Computed values

ZrNi2Si2 in P4/nmm, (100) surface, 5.7 Å film; r²SCAN+rVV10; density of states within about 0.2 eV of the Fermi energy: 0.575 states/eV per atom
Ti₃AuAl₂ in Cmmm; r2SCAN; density of states within about 0.2 eV of the Fermi energy: 0.930 states/eV per atom
(110) HoAu₂In surface in Fm3̄m, 4.9 Å thick film; PBEsol (remark: doubtful); density of states within about 0.2 eV of the Fermi energy: 1.389 states/eV per atom
(0001) TiCo₃ surface in R3̄m, 18.4 Å thick film; PBEsol; density of states within about 0.2 eV of the Fermi energy: 1.250 states/eV per atom; spin polarisation of the electronic states near the Fermi level: -48.25 %; largest atomic spin magnetic moment: 1.308 μ_B
(010) W₄Mo₄Cr surface in Fmmm, 18.7 Å thick film; SG4; density of states within about 0.2 eV of the Fermi energy: 0.675 states/eV per atom
(001) CrIr₂ surface in Cmcm, 10.6 Å thick film; PBEsol; density of states within about 0.2 eV of the Fermi energy: 1.059 states/eV per atom
SnBiSe3 in P21/m, (010) surface, 6.0 Å film; r2SCAN; density of states within about 0.2 eV of the Fermi energy: 0.332 states/eV per atom
(100) Y₂Sb surface in P4/nmm, 8.8 Å thick film; LDA; density of states within about 0.2 eV of the Fermi energy: 1.198 states/eV per atom